* orthorhombic Mg₂GaPN₄ (#31), S at the N position (site 3 of 3), site fraction 1/16: MACE-MPA-0 (machine-learned potential) substitutional energy 1.33 eV
* trigonal Tb₂O₃ (#164): DFT (PBEsol) unit cell dimension a 3.662 Å, lattice constant c 5.765 Å, ρ_calc 9.075 g/cc, ⟨d_NN⟩ 2.271 Å, smallest interatomic separation 2.202 Å; vs experiment: Tb2O3 (Ia-3): density = 7.87 g/cm³
* In5AsSb4 (Cm), neutral In vacancy (site 2 of 5), 30-atom cell, from the pure elements: DFT (PBEsol) (remark: doubtful) formation energy E_f 2.18 eV
* InGa4Al (C2/m), (100) surface, 10.2 Å film: DFT (r2SCAN) (remark: doubtful: it includes the strain energy of another functional's geometry) surface energy per unit area 0.59 J/m2
* Pt2CuGa (P4/mmm): DFT (r2SCAN) density of states within about 0.4 eV of the Fermi energy 0.216 states/eV per atom
* tetragonal Ti₂Co₅Cu (#139): DFT (r2SCAN) (remark: doubtful) ρ_calc 8.117 g/cc, ⟨d_NN⟩ 2.516 Å, unit cell dimension a 5.200 Å, lattice constant c 6.870 Å, mean bond length at the Cu site for 12-fold coordination 2.544 Å, mean bond length at the Co site for 12-fold coordination 2.544 Å
* tetragonal CoNi₂ (#141): DFT (PBEsol) bulk elastic modulus 234 GPa
* tetragonal FePt₂(0 0 1) slab (#141), 23.0 Å thick layer: DFT (PBEsol) ⟨d_NN⟩ 2.672 Å, z_max − z_min of the slab's atomic positions 21.08 Å, smallest interatomic separation 2.648 Å
* SrNiO3 (Pm-3m): PBEsol+DMFT largest lasting magnetic moment of any d shell in the paramagnetic regime 0.077 μ_B, largest instantaneous d-shell magnetic moment 1.209 μ_B
* L10 NiPt, As at the Pt position, site fraction 1/16: DFT (r2SCAN) density of states within about 0.4 eV of the Fermi energy 0.927 states/eV per atom, spin polarization near E_F -58.28 %, net spin magnetic moment per cell 19.52 μ_B, largest single-site spin moment (m_max) 0.987 μ_B
* monoclinic AgTeSe₄ (#13): hybrid DFT (HSE06) density of states within about 0.4 eV of the Fermi energy 0.335 states/eV per atom
* Hf4C2AsTe (P-6m2), P substituting for C, 1 in 8: DFT (r2SCAN) density of states within about 0.4 eV of the Fermi energy 0.260 states/eV per atom